DFT results

Crystal  Symmetry  Case  Functional  Remark  Result
GaN  -  pair made of a vacant Ga site and an Al dopant on a Ga site, charge 0, spin 3/2, about Cs symmetry, nucleus: Al with 4 N at 1.87 to 1.91 Å, part of the defect, 4.7 Å from the atom with the most spin  hybrid DFT (HSE06)  the isotropic part lacks core polarization  isotropic component of the aluminum-27 hyperfine interaction -7.41 MHz; ²⁷Al anisotropic hyperfine constant b (A∥ = a + 2b) 0.37 MHz
NH2/H-terminated Si(100)-(2×1) (one of each per dimer, all NH2 on the same side of the dimer row)  -  cell's unreacted Si-H bonds (1, held in place) around the step N-H* + HfCl4 → N-HfCl3* + HCl, 1.2 nm² cell  PBEsol Born charges  not checked against measurements; rough, from few k-points  combined infrared band strength of their stretches prior to the step, for polarisation normal to the surface 16 km/mol
amorphous In-Ga-Zn-O (In:Ga:Zn = 1:3:6)  -  In atom (bonded to 5 O; 2.57 Å from the defect) at interstitial H (charge +1; as a hydroxyl; nearest metals Ga at 2.4 Å, In at 2.6 Å, In at 2.6 Å, Zn at 2.7 Å and Zn at 2.9 Å)  HSE06 on r2SCAN geometries  such values missed their lab check, which had only other elements; a learned potential made the glass  C_Q (e²qQ/h) of ¹¹⁵In 242 MHz
hydrolysis of the Ge-Ge bond in GeH(GeH3)2-GeH3 (a cluster model of germanium) in aqueous solution  -  3 further explicit waters, in pure water, direct path with no adduct  LC-ωPBE-D3(BJ)/SMD//B3LYP-D4  this method missed its lab check; rough, as its top isn't a saddle; ωB97M-V's barriers for Ge and SiGe are far above those from measured etch rates  Δ‡G at 25 °C (greatest increase from the reactants or any preceding local minimum) 190.7 kJ mol⁻¹; log₁₀(k_TST/s⁻¹) per bond (pure H₂O, 25 °C) -20.6
[Co(NH2OH)(H2O)5]²⁺(aq) + NH2OH(aq) ⇌ [Co(NH2OH)2(H2O)4]²⁺(aq) + H2O  -  ligand, in any protonation state: hydroxylamine  ωB97M-V/C-PCM//B3LYP-D4 with no outer waters  the same calculation in ωB97M-V/SMD missed its lab check  log₁₀ K_bind (25 °C) 2.7
N interstitial at the coincidence-site-lattice interface between IrAl(110) and Ta-terminated TaN(0001) with the WC structure  -  one solute atom per 1.14 nm², matched at 9:16 surface cells, rotated by 5.9°, TaN strained by -0.4% and -4.2%  DFT (r2SCAN)  not checked against measurements; an idealized interface, with no sites tried inside the TaN  lowest segregation energy relative to an interstitial site in bulk IrAl (negative = favored) -3.92 eV
β-Ga2O3  C2/m  Cr dopant on a Ga site, charge 0, spin 3/2, on the Ga site with 6 O at a mean 2.00 Å, about Cs symmetry, nucleus: Cr with 6 O at 1.96 to 2.04 Å, part of the defect and with the most spin  hybrid DFT (HSE06)  transition-metal guests' couplings missed their lab check; the orbital term is left out, and may be large  isotropic component of the chromium-53 hyperfine tensor 30.2 MHz; axial part (A∥ − A_iso)/2 of the ⁵³Cr hyperfine tensor -0.86 MHz
gaseous Zr(OEt)⁻  -  anion of: ethoxozirconium  ωB97M-V//ωB97X-D3(BJ)  -  2S+1 (ground state) 3
Hf(N(CH3)2)(NH3) adsorbed on Hf/N-terminated HfN(100)  -  -  rev-vdW-DF2  the program warned about an electronic state  net QTAIM charge on the adsorbate 0.08 e; Δφ on adsorption at 1.03 nm² per adsorbate -0.78 eV; wavenumber of the stiffest harmonic adsorbate mode 3370 cm-1
a shorted capacitor of wurtzite AlN (0001) between Al(001) electrodes  -  8 cation planes thick, fcc Al strained to fit the film, abrupt single-domain model  r2SCAN+rVV10  not checked against measurements; an electrode reconstructed  polarisation perpendicular to the film for its central atomic structure at E = 0, relative to the h-BN-like layered phase 135.4 μC/cm²; D-field in the middle of the film 135.5 μC/cm²; out-of-plane strain at the film center relative to bulk with the same in-plane lattice parameters 0.0 %
BiZr  Cmcm  r2SCAN structure, axes a < b < c  DFT (r2SCAN)  -  ballistic-limit conductance per cross-sectional area, current crossing the (001) plane 0.273 ×10¹⁵ S/m²; ballistic-limit conductance per cross-sectional area, current crossing the (100) plane 0.240 ×10¹⁵ S/m²; ballistic-limit conductance per cross-sectional area, current crossing the (010) plane 0.205 ×10¹⁵ S/m²; ballistic-limit conductance per cross-sectional area, current crossing the (110) plane 0.236 ×10¹⁵ S/m²; ballistic-limit conductance per cross-sectional area, current crossing the (101) plane 0.243 ×10¹⁵ S/m²; ballistic-limit conductance per cross-sectional area, current crossing the (011) plane 0.237 ×10¹⁵ S/m²
gas-phase DEA reaction ZrF2Cl2 + e⁻ → ZrF2Cl + Cl⁻  -  -  B2GP-PLYP-D3(BJ)//ωB97X-D3(BJ)  not checked against measurements  0 K thermochemical limit for the reaction 1.52 eV
amorphous SiO2 with 4.1×10¹⁴ OH/cm²  -  reaction [C2H3O2]* + Ru(dmpd)2 → dmpd* + [C2H3O2]Ru(dmpd) (Ru(dmpd)2 = bis(2,4-dimethylpentadienyl)ruthenium) at a full inhibitor layer of acetic acid (bound by AcOH + OH* → C2H3O2* + H2O; 3.4 per nm²), less one molecule per cell,, 1.45 nm² cell, gas at 10 Pa  transition-state theory on rev-vdW-DF2//r2SCAN+rVV10  not checked against measurements; a higher saddle may lie on the way; a lower path may exist; a spectator ligand has slipped on or left its metal; from a constrained structure, not a true saddle; one patch of a glass that a learned potential made; the slab has a lower form; with estimated vibrations  log10 of the net rate per site in s⁻¹ at 150 °C, ignoring competing reactions -42.9; log10 of the net rate per site in s⁻¹ at 250 °C, ignoring competing reactions -35.0; log10 of the net rate per site in s⁻¹ at 350 °C, ignoring competing reactions -29.6
PCl3 adsorbed on Ru(0001), with a quarter layer of O in hcp hollows (2×2)  -  coverage 0.99 per nm², intact  vdW-DF2  at best metastable, as a reacted form is lower in r2SCAN+rVV10  closest bonding distance of adsorbate P to surface Ru 2.33 Å
amorphous In-Ga-O with In:Ga = 1:2  -  O atom (neighbours Ga at 1.81 Å (which has 4 O), Ga at 1.89 Å (6 O), In at 2.03 Å (5 O); 2.52 Å from the defect) at an O vacancy (charge 0; the missing O was bonded to 2 In and 2 Ga; nearest metals Ga at 1.8 Å, In at 1.8 Å, Ga at 2.2 Å, In at 2.8 Å and Ga at 3.5 Å)  r2SCAN ΔSCF  not checked against measurements; a learned potential made the glass; includes a lasting rearrangement of the glass  EB(O 1s) − ⟨EB(O 1s, defect-free film)⟩ -0.17 eV
the gas-phase reaction Si(NMe2)4 + NH3 → Si(NH2)(NMe2)3 + HNMe2  -  -  transition-state theory on ωB97M-V//PBE0-D3(BJ)  not checked against measurements; the barrier from the reactants' complex may be much higher  log10(k_obs/s⁻¹) under pseudo-first-order conditions, 100 Pa co-reactant, 200 °C -15.4; log10(k_obs/s⁻¹) under pseudo-first-order conditions, 100 Pa co-reactant, 300 °C -12.3; log10(k_obs/s⁻¹) under pseudo-first-order conditions, 100 Pa co-reactant, 400 °C -10.1
clean W(110)  -  reaction Hf(NMe2)4 → C8H23HfN4* + H* (by C-H scission; Hf(NMe2)4 = tetrakis(dimethylamido)hafnium) at a full inhibitor layer of C6H6 (bound by C6H6 → C6H5* + ½ H2; 2.7 per nm²), 1.48 nm² cell, gas at 10 Pa  transition-state theory on rev-vdW-DF2//r2SCAN+rVV10  not checked against measurements; a product has no bond to the surface, and might desorb; assumes that the H is carried off; with estimated vibrations  log10 of the net rate per site in s⁻¹ at 150 °C, ignoring competing reactions -14.3; log10 of the net rate per site in s⁻¹ at 250 °C, ignoring competing reactions -12.8; log10 of the net rate per site in s⁻¹ at 350 °C, ignoring competing reactions -11.8
fourth transition state in the aqueous cleavage of the Si-O bond of Si(OSi(OH)3)(OH)2-OSi(OH)3 (a cluster model of SiO2) by HF with H3O⁺  -  3 further explicit waters, etchant at 1 mol/L, its parts already together, associative path; at this point: Si-O breaks  ωB97M-V/SMD//B3LYP-D4  -  Si–O(leaving group) Wiberg bond index 0.20; IAO charge on the central Si atom 1.98 e; IAO charge q(O) of the leaving atom -0.87 e
Si₂Ge≡Si• centre near the interface of SiO2 on Si0.5Ge0.5(001) pseudomorphically strained to Si  -  0.8 Å into the Si0.5Ge0.5 from interface 2, total charge 0, reaction: Si• + HF → Si-F + H  LC-ωPBE  one path at one site in one model; the bonds that change differ from those named; the released atom ends up bonded, not free; not checked against measurements  Ea (forward) 1.36 eV; reverse activation energy 1.97 eV; reaction energy -0.60 eV
amorphous InGaZnO4  -  Ga atom (neighbours O at 1.85, 1.87 and 1.92 Å; H at 1.60 Å; nearest metal Ga at 2.97 Å; 1.6 Å from the defect) at interstitial H (charge -1; as H on metal; nearest metals Ga at 1.6 Å, Zn at 2.0 Å, Ga at 2.8 Å, In at 3.0 Å and Ga at 3.3 Å)  HSE06 on r2SCAN geometries  such values missed their lab check; a learned potential made the glass; usually not the lowest form at this charge; includes a lasting rearrangement of the glass  ⁷¹Ga C_Q -18.3 MHz; EFG tensor asymmetry 0.64
individual Mo atom on a free-standing 1H-WS2 monolayer in which O occupies one S site of the upper S plane  -  at the transition state for passing through  r2SCAN+rVV10  -  nearest-neighbour Mo–W distance 2.42 Å; sheet distortion energy (E_dist) 8.18 eV
wurtzite Al0.67Sc0.33N with Y on 8.33% of the cation sites  -  (0001) film at -2% biaxial strain, one quasi-random Al28Sc16Y4N48 cell, lowest unconstrained path found for polarization reversal in 48 formula units  DFT (PBEsol)  not checked against measurements  barrier height for polarization switching 70.2 meV per formula unit
O vacancy in the vicinity of the a-Al2O3/a-ZrO2 interface  -  4.2 Å into the amorphous Al2O3 from interface 2, at a site bonded to 3 Al  hybrid DFT (HSE06)  one site in one model; this method missed its lab check  one third of the trace of the 27Al hyperfine tensor A, atom with the most spin, charge state +1 351.4 MHz
reaction AlH(CH3)2* → AlH(CH3)* + CH3* on Al/Ni-terminated NiAl(110) precovered with 8.5 CO per nm²  -  0.94 nm² cell  harmonic transition-state theory on RPBE//rev-vdW-DF2  any barrier to entering the layer is left out  log10 of the reactive sticking coefficient at 300 °C, neglecting site blocking by the layer -18.6
CH2CNH adsorbed on Rh(111)  -  -  rev-vdW-DF2  -  shortest interfacial C–Rh bond, adsorbate C to surface Rh 1.97 Å; shortest interfacial N–Rh bond, adsorbate N to surface Rh 2.12 Å; C–H bond distance in the adsorbate 1.10 Å; C–C bond length in the adsorbate 1.45 Å; C–N bond distance in the adsorbate 1.36 Å; N–H bond distance in the adsorbate 1.03 Å
InF3(01-12)  -  reaction In(py)* + 3 F* → In vacancy + InF3(py)(g) (py = pyridine) at a top In atom (originally bonded to 6 F), 1.17 nm² cell  HSE06-D3(BJ)//r2SCAN+rVV10  not checked against measurements  energy cost of releasing the etch product from the surface into the gas phase 4.38 eV
splitting of surface-bound SiCl3F into surface-bound SiCl2F and one chlorine adatom on the molybdenum/silicon-terminated (110) face of tetragonal MoSi2  -  -  harmonic transition-state theory on rev-vdW-DF2  this method missed its lab check on barriers; the saddle has no imaginary mode on a rigid slab; the barrier may be too low, as DFT didn't follow the whole path  log10(kf/s⁻¹) at 200 °C 8.4; log10(kf/s⁻¹) at 300 °C 9.1; log10(kf/s⁻¹) at 400 °C 9.6; lg(k_rev/s⁻¹) at 300 °C, site-normalised, unit coverages 5.5; log10 of the reactive sticking probability at 300 °C 0.0
perovskite SrHfO3 with 1 Y substituting for Hf and 1 H interstitial per 8 formula units  -  lowest arrangement found, stress-free, space group P1, pseudocubic axes a ≤ b ≤ c, single domain at 0 K and fixed strain  DFT-LDA  the same calculation in r2SCAN+rVV10 missed its lab check  average static dielectric constant 28.2; a-axis static dielectric constant 27.8; static permittivity in the b direction 27.5; static permittivity parallel to the c axis 29.3
alpha-Al2O3  R-3c  La dopant on an Al site, charge +2, spin 1, about C1 symmetry, nucleus: Al with 6 O at 1.78 to 2.07 Å, 2.0 Å from the atom with the most spin, mean of 2 alike  PBEsol on HSE06 geometries  the isotropic part lacks core polarization  isotropic component of the aluminum-27 hyperfine interaction -5.65 MHz; ²⁷Al anisotropic hyperfine constant b (A∥ = a + 2b) -0.29 MHz
bare (001)-oriented monoclinic HfO2 surface  -  ordered monolayer of the phosphonic acid C12H27O3P (R-PO(OH)2 → RPO3H* + H*, R = dodecyl, H* on a surface anion), 2.53 molecules per nm², 2 per cell  rev-vdW-DF2  this kind of calculation missed its lab check; protons moved, so the layer isn't quite the equation's product; includes a rearrangement of the surface  adlayer thickness from the outermost atom of the uncoated surface to that of the adsorbates, disregarding hydrogen 9.0 Å
bare Cu(111)  -  (2,4-dimethylpentadienyl)(ethylcyclopentadienyl)ruthenium adsorbed, 0.88 nm² cell  transition-state theory on r2SCAN+rVV10  crowded by its periodic images  activation energy for molecular desorption from the Arrhenius equation at 250 °C 1.10 eV; log₁₀ of the Arrhenius prefactor for desorption of the intact molecule, in s⁻¹, at 250 °C 17.4; 150 °C rate constant for desorption as the intact molecule, as log10(k/s⁻¹) 4.2; 250 °C rate constant for desorption as the intact molecule, as log10(k/s⁻¹) 6.8; 350 °C rate constant for desorption as the intact molecule, as log10(k/s⁻¹) 8.4; 450 °C rate constant for desorption as the intact molecule, as log10(k/s⁻¹) 9.6
clean Mo(110)  -  ordered monolayer of the thiol C6H5F9S (R-SH → RS* + ½ H2, R = 1H,1H,2H,2H-perfluorohexyl), 3.58 molecules per nm², 1 per cell  optB88-vdW on rev-vdW-DF2 geometries  not checked against measurements; noisy by about 0.05 eV  bare-surface work function Φ0 4.85 eV